First-principles data

formula & symmetry & system & theory & result \\
\hline
TiN: the TiN(001) surface with 1 C, 1 O and 2 H added, and 1 Ti removed, structure abe840 & - & - & our DFT code (PBEsol) & energy relative to the starting structure -0.47 eV \\
B2 lithium aluminide & - & (2 1 0) surface plane & r2SCAN+rVV10 & specific surface energy 0.94 J m⁻² \\
MoAl12 & Im-3 & face: (1 1 0), rich: Al & DFT-r2SCAN & surface energy of the most stable (110) termination in the Al-rich limit 1.16 J m⁻² \\
Zn3WN4 & Pmn21 & - & the study of doping limits (r2SCAN, against HSE06's band edges) & VBM-referenced Fermi energy at the hole-doping limit 0.92 eV; n-type Fermi-level pinning position below the conduction band edge 0.48 eV; larger of the n-type and p-type doping limits 0.92 eV \\
rock-salt thorium monophosphide & - & (1 0 0) surface plane & DFT-PBE & vacuum work function 3.03 eV \\
K2PdF4 & C2/m & - & DFT-HSE06 & computed band gap 4.37 eV \\
Ag with 1% Ge, 200 nm grains and Σ5(310) boundaries & - & - & VASP (PBEsol) with Borisov's relation & Ag grain-boundary diffusion activation energy at the post-anneal solute coverage 0.419 eV; energy of the segregated relative to the unsegregated state -0.279 eV \\
Ni$_{2}$RhPt$_{2}$ & I4mm & - & DFT-r2SCAN & total magnetic moment per atom 0.70 μB per atom \\